[r2SCAN+rVV10] TlIn2I3 (space group P21/m): net moment = 0.0 μB per atom
[r²SCAN] Ge1 Ni2 Sc1 (space group No. 194): net moment = 0.0 μB per atom
[r²SCAN] K3BN2 (space group P21/c): net moment = 0.0 μB per atom
[r2SCAN+rVV10] Cs1 Se2 Y1 (space group No. 166): net moment = 0.0 μB per atom
[r²SCAN] Pd15 Se32 W1 (space group No. 2): net moment = 0.0 μB per atom
[r²SCAN] Al1 Hf4 Re3 (space group No. 47): net moment = 0.0 μB per atom
[r²SCAN] O9 Sc2 Se3 (space group No. 176): net moment = 0.0 μB per atom
[r²SCAN] Cd4 Mg1 O5 (space group No. 156): net moment = 0.0 μB per atom
[r²SCAN] B1 Be1 Ta1 (space group No. 187): net moment = 0.0 μB per atom
[r2SCAN+rVV10] Li2MgSiSe4 (space group Pmn21): net moment = 0.0 μB per atom
[HSE06] MgAl2GeN4 (space group Pc): net moment = 0.0 μB per atom
[r²SCAN] L21 Ru2FeSi: net moment = 1.0 μB per atom
[HSE06] Co3 Mn1 O8 (space group No. 186): net moment = 0.0 μB per atom
[r²SCAN] Hg1 Nb2 O9 Pb3 (space group No. 8): net moment = 0.0 μB per atom
[r2SCANh] Cu2 Mg1 Se4 Si1 (space group No. 31): net moment = 0.0 μB per atom
[r²SCAN] Mn1 Ta2 (space group No. 139): net moment = 0.0 μB per atom